With LAK, we obtain for a neutral Si vacancy (site 2 of 3) in La2Rh3AlSi4 [P-4m2] (30-atom cell) (remark: doubtful: the average over energy may be far from the value at the Fermi level itself, and can even change the other way) a density of states within about 0.4 eV of the Fermi level of 0.512 states/eV per atom. With HSE06, we obtain for Cd substituting for Pd (site 2 of 5) in MnPd14Ga [P4/mmm] (1 in 28) a density of states within about 0.4 eV of the Fermi level of 0.489 states/eV per atom, a spin polarisation near the Fermi level of -36.54 % and a largest spin moment on one atom of 4.423 μB. With HISS, we obtain for a Bi-on-Zr substitution in Zr$_2$Al$_4$C$_5$ [R$\bar{3}$m] (site fraction 1/6) a density of states within about 0.4 eV of the Fermi level of 0.146 states/eV per atom. With PBEsol, we obtain for a neutral Bi-on-Mn antisite defect in Bi$_2$Mn$_2$Ra [I4/mmm] (25 atoms per supercell) a density of states within about 0.4 eV of the Fermi level of 0.412 states/eV per atom, a spin polarisation near the Fermi level of -19.52 %, a net spin moment of the cell of 4.007 μB and a largest spin moment on one atom of 3.861 μB. With GAM, we obtain for a neutral He interstitial defect in Sn$_2$In$_3$RhLa$_3$ [P31m] (27 atoms per supercell) a density of states within about 0.4 eV of the Fermi level of 0.635 states/eV per atom. Calculations on a Pd-on-Au substitution in AuPtTi$_6$ [Pm$\bar{3}$] (site fraction 1/4) with HSE06 yield a density of states within about 0.4 eV of the Fermi level of 0.788 states/eV per atom. With PBEsol, we obtain for a neutral Ge vacancy in LaMnGe [P4/nmm] (24-atom cell) a density of states within about 0.4 eV of the Fermi level of 1.003 states/eV per atom, a spin polarisation near the Fermi level of -38.93 %, a net spin moment of the cell of 15.89 μB and a largest spin moment on one atom of 2.339 μB. Calculations on an Ir-on-Pt substitution in Al$_8$Pt [I4/mmm] (site fraction 1/8) with HSE06 yield a density of states within about 0.4 eV of the Fermi level of 0.348 states/eV per atom.